Computed values

We ran r²SCAN on BaLaCuS2Se in Cmcm, #63 and found that its formation energy is -2.0 eV per atom. We ran GGA-PBEsol on VFe2Pd6 in Fmmm, #69 (uniaxial ε_[001] = -3%, ε⊥ = 0) (remark: doubtful) and found that its magnetic moment is 0.6 μB per atom. When zinc-blende CdTe in F-43m is calculated with HSE, the lattice constant a is 6.563 Å, the density is 5.640 g/cm³, the mean distance to the nearest neighbour is 2.842 Å, the shortest distance from Te to its first shell of neighbours is 2.842 Å and the longest distance from Te to its first shell of neighbours is 2.842 Å. Experiment gives CdTe (F-43m) a = 6.48 Å (zincblende, 300 K) and a density of 5.85 g/cm³ (cubic). We ran HSE on cubic double perovskite Sr2AlNbO6 (under biaxial strain of +3% in the (001) plane, other dimensions fixed) and found that its calculated band gap is 4.4 eV. When ordered Sn1.5Si1.5N4 in C2, #5 is calculated with PET-OMat-S+D3(BJ) (machine-learned potential) (remark: without LO-TO splitting), the highest zone-center phonon is 927 cm⁻¹. When MgZn5S3Te3 in P3m1 (-0.75% uniaxial strain along [11-20]) is calculated with GGA-PBEsol, the lattice constant a is 4.088 Å, the lattice constant c is 19.97 Å, the density is 4.795 g/cm³, the mean distance to the nearest neighbour is 2.451 Å, the shortest distance from Zn to its first shell of neighbours is 2.310 Å and the longest distance from Zn to its first shell of neighbours is 2.635 Å. We ran GGA-PBEsol on Ta2Au in C2/m, #12 and found that its volume is 17 Å³ per atom. When Zr4CrS4 in I4/m, #87 is calculated with MACE-MPA-0 (machine-learned potential), the formation energy is -1.2 eV per atom. We ran r²SCAN+D3(BJ)-ATM on C10H2CuF12O4 in P-1 (at 3 GPa) and found that its magnetic moment is 0.0 μB per atom. We ran r²SCAN on Ta4FeIr3 in I4/mmm, #139 (at the lattice parameters of Hf4FeIr3) and found that its magnetic moment is 0.3 μB per atom. When Fe2CrCSn in P4/mmm, #123 is calculated with HSE, the magnetic moment is 1.4 μB per atom. When ordered Cd0.5Hg0.5Se0.5Te0.5 in P3m1, #156 is calculated with PET-MAD-S 1.6 (machine-learned potential), the volume is 32 Å³ per atom.